Computed values

Formula & Space group & System & Theory & Density of states within about 0.2 eV of the Fermi energy [states/eV per atom] & Energy difference ΔE with respect to the unstrained lattice [meV per atom] & Uniaxial stress σ (positive in tension) [GPa] \\
\hline
Ta$_4$W & R-3m, no. 166 & -4.5% strain along the [11-20] axis, no transverse cell relaxation & PBEsol & 0.986 & 38.06 & -16.29 \\